At the DFT (PBE) level, a (010) film of YScInN3 (about 7 Å thick (on the ordered crystal's own axes), with Ga for the outermost Y) shows a valence band maximum below the vacuum level of 4.64 eV. According to DFT (PBE), a 2D sheet of CrSiTe3 in R-3, rhombohedral (1L nanosheet) has a valence band maximum below the vacuum level of 4.85 eV.